Computed values

At the r2SCAN shifted to the HSE06 gap level, K3Li2PdF9 (space group P-3m1) shows a threshold energy for direct absorption of 1 per micrometer of 3.78 eV, a calculated E<sub>onset</sub> − E<sub>g</sub> of 0.34 eV, a threshold energy for direct absorption of 10 per micrometer of 4.15 eV, an absorption coefficient at 589 nm from direct transitions of 0.00 per μm and a maximum theoretical PV efficiency for a 0.5-micrometer-thick absorber (direct absorption only) of 0.4 %. According to r2SCAN shifted to the HSE06 gap, AgPF6 (space group R-3) has a threshold energy for direct absorption of 1 per micrometer of 6.60 eV, a calculated E<sub>onset</sub> − E<sub>g</sub> of 0.93 eV, a threshold energy for direct absorption of 10 per micrometer of 9.26 eV, an absorption coefficient at 589 nm from direct transitions of 0.00 per μm and a maximum theoretical PV efficiency for a 0.5-micrometer-thick absorber (direct absorption only) of 0.0 %.